Computed values

- CdIn2GeN4 (I-42m, no. 121): r2SCAN+rVV10+SOC formation energy -0.1 eV/atom
- GaAl5N6 (P31m, no. 157): PBEsol formation energy -1.4 eV/atom
- InAsSnS (R3m, no. 160): AM05 (remark: doubtful: it includes the strain energy of another functional's geometry) formation energy -0.2 eV/atom
- Ta3W2Ru (P4/mmm): r2SCAN+rVV10 formation energy -0.3 eV/atom
- ScIrGa2 (Cmcm, no. 63): PBEsol formation energy -0.7 eV/atom
- MgZrRu4 (F-43m, no. 216): PBEsol formation energy -0.1 eV/atom
- Cu2Al (I4/mmm): HSE06 formation energy -0.2 eV/atom; vs experimental value: Cu2Al (γ): formation enthalpy = -68.9 kJ/mol
- NiB2 (Pmmn, no. 59): MS-B86bl formation energy 0.0 eV/atom
- K5AuAs2 (R-3m): MACE-MPA-0+D3(BJ) (machine-learned potential) formation energy -0.5 eV/atom
- KSnO3 (P4mm, no. 99): HSE06 formation energy -1.0 eV/atom
- Li5InO4 (P2/m, no. 10): SevenNet-l3i5 (machine-learned potential) formation energy -1.8 eV/atom
- Zn2Ga2Sn2Sb5P (C2, no. 5): PET-OMat-S (machine-learned potential) formation energy -0.1 eV/atom
- Cu2ZnPbO4 (C2/m, no. 12): PBEsol formation energy -0.8 eV/atom
- NbV3Ni4 (I4mm, no. 107): RPA@r2SCAN formation energy -0.1 eV/atom
- IrPtSi2 (Pmc21): PBEsol formation energy -0.8 eV/atom
- WAl2 (Cmcm, no. 63): r2SCAN formation energy -0.1 eV/atom